DFT results

| Compound | Space group | System | Theory | Remark | Result | experimental value |
|---|---|---|---|---|---|---|
| TiN (2 nm) with Mg at the Σ5(210) GBs | - | - | PBE | - | solution energy of copper 0.930 eV; migration barrier of copper 1.09 eV; boundary energy 1.49 J/m² | - |
| Al2O3: α-Al2O3 with 4 N added and 2 O removed, in charge state −2, structure 018530 | - | - | Our DFT code (PBEsol) | - | energy from the start -1.92 eV | - |
| magnesium-doped AlN with a dopant concentration of 10^16.2 cm⁻³, annealed at 1250 °C after growth at 1250 °C, an anion share of 1 and a hydrogen partial pressure of 10^0 bar | - | - | Our DFT code (r²SCAN) | hydrogen from H2 or its compound with the anion, whichever gives it the lower chemical potential | Fermi level at 300 K 0.275 eV; acceptor level 0.309 eV; supersaturation -1.63 eV | - |
| CaAu2 | Imma, No. 74 | (010)-oriented surface | r²SCAN+rVV10 | - | surface energy 1.12 J/m² | - |
| phosphorus-doped ZnTe with a dopant concentration of 10^18.15 cm⁻³, grown at 485 °C and anion share 0.42 | - | - | Our DFT code (r²SCAN) | - | log10 of the holes per cm³ 18.01; acceptor level 0.0447 eV; supersaturation -0.368 eV | - |
| KPt2Si2 | I4/mmm | (001) surface | PBE | - | surface energy 0.35 J/m² | - |
| 4H-SiC, doped with 10^19.5 cm⁻³ Al and 10^19 cm⁻³ N, grown at 1400 °C with anion share 0.7 | - | - | VASP (PBEsol) | - | log10 of the holes per cm³ 18.45; acceptor level 0.160 eV; log10 of the compensating charge per cm³ 18.52; log10 of the solubility per cm³ 19.85; supersaturation -0.211 eV | - |
| CuSe3Br | Pmna, No. 53 | (010)-oriented surface | r²SCAN+rVV10 | - | semilocal ionisation energy 5.33 eV; semilocal electron affinity 4.25 eV | - |
| ScOCl | Pmmn | - | r²SCAN+rVV10 | - | hole self-trapping energy 0.59 eV; depth of the self-trapped hole's level 1.61 eV | - |
| Ba4Bi2O | I4/mmm, No. 139 | (001)-oriented surface | PBE | - | surface energy 0.25 J/m² | - |
| NpAl4 | Imma | - | r²SCAN | - | formation energy -0.32 eV per atom | - |
| Ir2BeAl | Fm-3m, No. 225 | - | r²SCAN | - | density 14.30 g/cm³; energy above competing phases 23 meV/atom; cohesive energy 6.24 eV/atom; states at Fermi level 0.21 per eV per atom | - |
| TmGaO3 | P63cm, No. 185 | - | r²SCAN | 4f levels left out | calculated band gap 3.71 eV | - |
| Zn2ZrTiN4 | Pm, No. 6 | - | r²SCAN | - | density 5.89 g/cm³; energy above competing phases 39 meV/atom; cohesive energy 5.11 eV/atom | - |
| TaReO6 | P21 | - | r²SCAN+rVV10 | - | volume 12.9 Å³ per atom | - |
| ThIrIn | P-62m, No. 189 | (11-21)-oriented surface | PET-MAD | - | adsorption energy of whole CH4 by a learned potential, which relaxed the structures -0.46 eV; energy of CH4's fragments side by side by a learned potential, which relaxed the structures -0.15 eV | - |
| ordered AgBr0.5Cl0.5 | R-3m, No. 166 | - | r²SCAN+rVV10 | - | volume 22.2 Å³ per atom | - |
| Zn2HfTiN4 | Pmn21, No. 31 | - | HSE06+D3 | - | formation energy -1.04 eV per atom | - |
| YAl3C3 | R3m, No. 160 | - | r²SCAN | - | formation energy -0.41 eV per atom | - |
| gallium monochloride (GaCl) | C2/m, No. 12 | - | r²SCAN+rVV10 | - | density 3.29 g/cm³; energy above competing phases 43 meV/atom; cohesive energy 3.07 eV/atom | - |
| Ba3Pb5 | Cmcm, No. 63 | - | PBE | - | net magnetic moment 0.00 μB per atom | - |
| RhSn4 | P3121, No. 152 | (01-12)-oriented surface | r²SCAN | - | surface energy 0.71 J/m² | - |
| KCl3 | C2/m | - | r²SCAN+rVV10 | - | net magnetic moment 0.00 μB per atom | - |
| Sr2Al2O5 | Ima2 | compare: mixture | LDA against the same mixture | - | energy in LDA above the mixture of its competing phases 1 meV per atom | - |
| Na3ErCl6 | P21/c, No. 14 | (001)-oriented surface | r²SCAN+rVV10 | - | adsorption energy of CO by the try's functional -0.36 eV | - |
| KSiHS | C2/m, No. 12 | - | r²SCAN+rVV10 | - | density 2.05 g/cm³; cohesive energy 3.55 eV/atom | - |
| copper tantalum telluride (Cu3TaTe4) | P-43m, No. 215 | - | HSE06 | - | calculated least direct gap 2.28 eV | - |
| CaAu | Cmcm, No. 63 | - | PBE | - | formation energy -0.81 eV per atom | - |
| KPb4LaF12 | C2/m | - | r²SCAN | - | volume 17.3 Å³ per atom | - |
| seligmannite PbCuAsS3 | - | - | HSE06 | - | calculated least direct gap 1.68 eV | band gap 1.31 eV (orthorhombic) |
| Σ5(310) Fe boundary containing C and Mo solutes | - | - | Our DFT code (PBE) | - | segregation energy -0.899 eV per solute; embrittling potency -0.497 eV per solute; boundary expansion 0.927 Å | - |
| fourfold vacancy beside Sc and Y in HfO2 at Δμ(O) = −2 eV | - | - | VASP (HSE06 single points, Freysoldt) | - | depth of the first electron 1.78 eV; relaxation energy of the first electron 1.15 eV | - |